First-principles data

compound; symmetry; system; functional; remark; result
amorphous-phase Ga2O3; -; reaction Ga-O + H2S → Ga-SH + H-O of one molecule with one Ga-O bond, one bond chosen as representative, 1.85 Å long, coordination 5 O at the attacked Ga and 2 Ga at the leaving O, angle at that O 126°; PBE0-D3(BJ) on r2SCAN+rVV10 geometries; "barely checked against measurements; a learned potential made the glass; other bonds change too; probably about 0.2 eV too low, to judge by coupled cluster on molecules; the search is unsure in glasses with a metal; the attacked bond doesn't fully break"; "energy of the activated complex relative to the free gas and the bare glass 1.83 eV; reaction barrier measured from the molecule's most stable state beside the bond 0.44 eV"
amorphous Si3N4 with 4.3 NH2/nm² and 4.3 NH/nm²; -; "band of the Si-N stretch of NH2 bonded to Si (mixed with the motion of the slab's own bonds; the higher in wavenumber of 2 such; one mode per cell) at the reacting site after the step N-H* + HfCl4 → N-HfCl3* + HCl, cell area 1.2 nm²"; r2SCAN+rVV10; "such values missed their lab check in r2SCAN+rVV10; one small patch, and a learned potential made the glass; the product may have lower forms"; "harmonic frequency ω 914 cm⁻¹; harmonic frequency with H replaced by D 858 cm⁻¹"
otherwise H-covered Si(001)-2×1; -; band of the Ge-H stretch of GeH bonded to three Si (one mode per cell) at the reacting site before the step Br* + H* → HBr(g) (at neighbouring atoms of two dimers in one row (Ge-Br and Ge-H)), 2.4 nm² cell; r2SCAN+rVV10; -; "harmonic frequency ω 2089 cm⁻¹; anharmonic frequency (Morse estimate) 2009 cm⁻¹; harmonic frequency with H replaced by D 1487 cm⁻¹"
fluorinated bixbyite Y2O3(111) with 3.1 F/nm²; -; reaction Y* + 3 F* + 2 pyridine(g) → Y vacancy + YF3(py)2(g) (py = pyridine) at a top Y atom (originally bonded to 3 O and 3 F), 1.94 nm² surface cell; HSE06-D3(BJ)//r2SCAN+rVV10; not checked against measurements; energy of the overall reaction per atom removed 6.03 eV
amorphous In-Ga-Zn oxide (In:Ga:Zn = 5:1:3); -; "O atom (bonded to 4 In and 1 Zn; 3.39 Å from the defect) at interstitial H (charge -1; as a hydroxyl; nearest metals Zn at 2.3 Å, Zn at 2.4 Å, In at 2.5 Å, Zn at 2.7 Å and Ga at 2.8 Å)"; HSE06 on r2SCAN geometries; "such values missed their lab check; a learned potential made the glass; the structure isn't a minimum in HSE06; it may ionize in a larger cell; metals trap two of the electrons, and in HSE06 such forms are almost never as stable as charge +1; includes a lasting rearrangement of the glass"; electric quadrupole coupling constant C_Q of the O-17 nucleus -1.25 MHz
Pd (palladium); Fm-3m; I–vacancy complex, I adjacent to 12 Pd, relative to the vacancy-free host and I2 gas; r²SCAN; "not checked against measurements; run without spin, though r2SCAN would give the crystal moments"; "solution energy without ZPE correction 0.56 eV; solution energy E_sol including zero-point energy 0.57 eV"
added carbon atom in amorphous Ti42Si8N50; -; energetically preferred site, mean of the cells; r²SCAN; "a most stable site has a host atom moved to another place, and a lower one may have been missed; a learned potential made the glass"; nearest-neighbour count of C 6
the aqueous cleavage of the Si-O bond of SiF3-OSiH3 (a cluster model of SiO2) by HF; -; 4 further explicit waters, etchant at 1 mol/L, associative path; ωB97M-V/SMD//B3LYP-D4; "this method missed its lab check; in ωB97M-V/SMD it lies below a neighboring minimum, so is no barrier from that side"; ΔG‡ for H transfer via TS3 measured from the separated reactants at 25 °C 0.8 kJ/mol
Ni(CO)4 adsorbed on Al/Ni-terminated NiAl(110) precovered with 4.3 C2H5 per nm²; -; 0.94 nm² cell; rev-vdW-DF2; the layer rearranges into a higher form than its reference, and a lower one may exist; "sum of net atomic Bader charges over the adsorbate -0.94 e; work function change upon adsorption, ΔΦ -0.10 eV"
a single Ge adatom on Al(111); -; -; RPBE; the same calculation in r2SCAN+rVV10 missed its lab check on barriers; lowest hopping diffusion barrier 0.050 eV
rutile germanium(IV) oxide; -; Ga-Si pair (Ga_Ge–Si_Ge), charge 0, spin 1/2, about Cs symmetry, nucleus: Si with 6 O at 1.74 to 1.84 Å, part of the defect, 1.84 Å from the atom with the most spin; HSE06; the isotropic part lacks core polarization; "²⁹Si isotropic hyperfine coupling constant 19.5 MHz; ²⁹Si anisotropic hyperfine parameter b (with A∥ = a + 2b) -0.48 MHz"
RuO2 (ruthenia); P42/mnm; one B atom captured by the Ru monovacancy, B with 3 O neighbors, incl. vacancy formation, μ_B from α-B, μ_Ru from elemental Ru; PBEsol on rescaled r2SCAN geometries; "not checked against measurements; run without spin, though r2SCAN would give the crystal moments"; solution energy without ZPE correction -1.20 eV
surface-fluorinated wurtzite ZnO(10-10), θ(F) = 11.9 nm⁻²; -; ligand transfer F* + SiI4 → I* + SiFI3, which hands I to a top Zn atom (originally bonded to 4 F and 1 O), 1.34 nm² surface cell; r2SCAN+rVV10; "this method missed its lab check on barriers; the surface is metastable, as it has a lower form"; "reaction barrier with respect to the adsorbed reactant 0.27 eV; transition-state energy vs. reactants at infinite separation -0.44 eV; reverse barrier height referenced to the adsorbed products 1.55 eV; effective barrier including desorption, defined as the largest rise from any state to a later state 0.62 eV"
I in place of one Si atom in the top plane of the Si/Ti-terminated Ti5Si3(0001) surface; -; I relaxes off the site; r2SCAN+rVV10 on rescaled rev-vdW-DF2 geometries; "the same calculation in rev-vdW-DF2 missed its lab check on pure metals; the slab may have a lower magnetic state; reference state: run without spin, though it may be magnetic"; E_seg (vs. equivalent site 5.1 Å deep, negative when this site is preferred) -3.67 eV
reactant complex (RC) of the oxidative addition Mo(C6H6)(CO)2(g) + CH3CH2I(g) → Mo(C2H5)(C6H6)I(CO)2(g); -; spin-zero state; ωB97X-D3(BJ); -; "S − ΣS(free reactants) at 298 K, 1 bar -172.1 J/(mol K); net charge of the first reactant fragment from Hirshfeld population analysis -0.18 e"
RhAl (rhodium aluminide); Pm-3m; Ta diffusion via vacancies, on the Al sublattice, in a pair with one Al vacancy; r²SCAN; "this method missed its lab check; may not be converged with the cell's size"; Q at fixed vacancy concentration 3.24 eV
germanium-I; -; substitutional Be, lowest-energy configuration for each charge state; DD-r2SCAN; -; "relaxation volume in charge state -2 with the Fermi level at the valence band maximum -9.7 Å^3; relaxation volume of the defect with charge -2, electron chemical potential at the CBM -25.2 Å^3; strain derivative of the defect formation energy, dE_f/dε, for biaxial tension in the (001) plane, q = -2, E_F at the VBM 58 meV/%; ∂E_form/∂ε for [110] uniaxial loading with free lateral relaxation, tensile strain positive, charge -2, Fermi energy at the VBM 29 meV/%"
gaseous InCl2(NHtBu); -; name: (tert-butylamido)dichloroindium; G0W0@ωB97X-D3(BJ)//ωB97X-D3(BJ); not checked against measurements; "binding energy of the occupied level numbered 20 from the HOMO, degenerate sets counted once 25.9 eV; binding energy of the occupied level numbered 21 from the HOMO, degenerate sets counted once 25.9 eV; binding energy of the occupied level numbered 22 from the HOMO, degenerate sets counted once 27.8 eV"
amorphous Ga-Zn-O with Ga:Zn = 1:1; -; "O atom (bonded to 2 Ga and 1 Zn; 3.17 Å from the defect) at an O vacancy holding one H (charge -1; as H on metal; the missing O was bonded to 2 Ga and 1 Zn; nearest metals Ga at 1.7 Å, Ga at 2.0 Å, Zn at 2.2 Å, Ga at 3.6 Å and Ga at 3.6 Å)"; LAK on r2SCAN geometries; "such values missed their lab check; a learned potential made the glass; metals trap two of the electrons"; electric quadrupole coupling constant C_Q of the O-17 nucleus 4.20 MHz
wurtzite aluminium nitride; -; Zr-N pair (Zr_Al–N_i), charge +1, spin 1/2, about C1 symmetry, nucleus: N with 1 N at 1.34 Å, 1 Al at 1.79 Å and 1 Zr at 2.06 Å, part of the defect and with the most spin; HSE06; -; "¹⁴N isotropic hyperfine coupling constant 22.0 MHz; ¹⁴N dipolar HFCC A_dip (A∥ = A_iso + 2A_dip) 30.1 MHz; ¹⁴N NQCC -4.11 MHz; EFG asymmetry parameter η 0.04; Voronoi spin population of the atom 0.577 electrons; local s-channel spin population (PAW-sphere projection) 0.015 electrons"
InP (indium monophosphide); F-43m; Bi_P substitutional defect at a 90° Shockley partial with P core, Burgers vector 1/6⟨112⟩, line along ⟨110⟩, glide plane (111), core structure: glide set, with the double-period reconstruction, one defect per 16.7 Å of line; r²SCAN; this method missed its lab check in Si; "defect–dislocation interaction energy, attraction counted as positive, Fermi energy 0.49 eV above the valence band edge 0.54 eV; defect–dislocation interaction energy, attraction counted as positive, Fermi energy 1.03 eV above the valence band edge 0.54 eV"
Si3Ge (P-4m2) with Tl on 12.5% of the Ge sites (1.5×10²¹ cm⁻³); -; ordered alloy, periodic array of neutral dopants, at the undoped r2SCAN lattice, no spin-orbit coupling; r²SCAN; not checked against measurements; "E_VBM − E_F (pristine host, rigid bands, equal hole concentration) 0.430 eV; Fermi-level density of states N(E_F) for the same number of holes in rigid host bands 5.9e+21 per eV per cm³"
bare InAs(110); -; "reaction GaCl3(g) → GaCl2* + Cl* (dissociative adsorption; GaCl2 goes to the As atom and Cl to the In atom) at two bonded surface atoms (bare In and bare As), 1.57 nm² surface cell"; rev-vdW-DF2//r2SCAN+rVV10; not checked against measurements; "adsorption energy of the reactant before it reacts (negative values mean binding) -2.03 eV; reaction energy relative to the separated reactants -1.58 eV"
the reaction Ta(CH3O)4* → Ta(CH3O)3* + CH3O* on Al-terminated Al3Ta(110) precovered with 10.8 O per nm²; -; 1.4 nm² cell; r2SCAN+rVV10//rev-vdW-DF2; "the same calculation in rev-vdW-DF2 missed its lab check on clean surfaces' barriers; the surface itself rearranges; the layer rearranges into a lower form than its reference; the layer has a lower arrangement that the search missed; the barrier may be too high, as the path starts above the reactants' lowest state; the saddle has no imaginary mode on a rigid slab; counts from the reactant's rearranged layer; the barrier may be too low, as DFT didn't follow the whole path"; activation energy (E_a) relative to the adsorbed reactant state 1.61 eV